Calculated properties

BaAg2AlTe4 (I-42m); HISS; cell volume per atom 31.9 Å³/atom
Co6N (P-31m), spins ferromagnetic; PBEsol; density of states within about 0.2 eV of the Fermi energy 1.210 states/eV per atom; spin polarization near the Fermi level -49.74 %; maximum spin magnetic moment on a single atom 1.343 μ_B
Nb4Mn4Ni4Al3Ga (P-43m); PBEsol+SOC; density of states within about 0.4 eV of the Fermi energy 0.845 states/eV per atom
MgCdCu3Sn (P63mc); PBEsol; density of states within about 0.4 eV of the Fermi energy 0.227 states/eV per atom
Ca3N2 (P-3m1); r2SCAN; E_f -0.87 eV per atom; vs experiment: Ca3N2 (Ia-3): formation enthalpy -426 kJ/mol (298 K)
V2Re2Mo3 (C2/m); PBEsol+SOC; density of states within about 0.2 eV of the Fermi energy 0.649 states/eV per atom
InPbSb (P63mc); LDA; density of states within about 0.2 eV of the Fermi energy 0.397 states/eV per atom
LiCdBr3 (C2/m); optB88-vdW; cell volume per atom 29.7 Å³/atom
Au2InBS4 (I-4); optPBE-vdW; cell volume per atom 20.6 Å³/atom
Ga5Al3N5As3 (Pm); PET-OMat-S (machine-learned potential) (remark: without LO-TO splitting); ω_max(Γ) 733 cm^-1
HfTaSeTe3 (Pm), -1% biaxial strain in the (001) plane; r2SCAN+rVV10; density of states within about 0.2 eV of the Fermi energy 0.440 states/eV per atom; total energy per atom referenced to zero strain 1.921 meV per atom; average in-plane stress (σ_xx + σ_yy)/2 (tensile > 0) -1.194 GPa
Ba3ZnAlSn2 (Imm2); PET-MAD-S 1.6 (machine-learned potential); lowest zone-center optical phonon frequency (negative if imaginary) 46.22 cm^-1
Fe2PtPdNi2 (P4/mmm); rev-vdW-DF2; density of states within about 0.2 eV of the Fermi energy 1.157 states/eV per atom; spin polarization near the Fermi level -61.49 %; maximum spin magnetic moment on a single atom 2.777 μ_B
FePt4Ni4 (I4/mmm), -1.6% uniaxial strain along [100]; vdW-DF2; density of states within about 0.2 eV of the Fermi energy 0.967 states/eV per atom; spin polarization near the Fermi level -20.47 %; maximum spin magnetic moment on a single atom 2.847 μ_B
FeMg2Al3Ga3 (P-62m); r2SCAN; density of states within about 0.2 eV of the Fermi energy 0.478 states/eV per atom
CsNa2AsO4 (I-42m); PBEsol; static ε_r 6.8
HfGe (P63/mmc); PBEsol (remark: doubtful: two programs disagree under PBEsol); cell volume per atom 20.3 Å³/atom
trimanganese silicide (P63/mmc), spins 120° order; HSE06; density of states within about 0.2 eV of the Fermi energy 0.177 states/eV per atom; maximum spin magnetic moment on a single atom 3.221 μ_B; vs experiment: Mn3Si (DO3, Fm-3m): ordered moment 1.72 μB (for Mn, B site)
Ti4C3 (R-3m); rVV10; density of states within about 0.2 eV of the Fermi energy 0.437 states/eV per atom
lead manganese tungstate (Fm-3m); r2SCAN; maximum spin magnetic moment on a single atom 4.473 μ_B
Co5Si (P-3m1); MACE-MPA-0 (machine-learned potential) (remark: without LO-TO splitting); ω_max(Γ) 305 cm^-1
Mg2ScZn (I4/mmm); PET-OMat-S (machine-learned potential); E_f -0.18 eV per atom
SrYF5 (P4/mmm); evGW0@r2SCAN; computed minimum direct energy gap 10.66 eV
β-mercury sulfide (F-43m); vdW-DF-cx; E_f -0.36 eV per atom; vs experiment: formation enthalpy -53.56 kJ/mol (black, 298 K)